Calculated properties

Calculations on SrPtAl (Pbcm) with DFT (r2SCAN) yield a bulk modulus of 68 GPa.

With DFT (r2SCAN), we obtain for SrMnS2 (P21/c) a bulk modulus of 53 GPa.

With r²SCAN+rVV10, we obtain for Rb3AsSe16 (Fd-3) a bulk modulus of 20 GPa.

With DFT (r2SCAN), we obtain for Sc5Ni4Ag (P4/mmm) a bulk modulus of 108 GPa.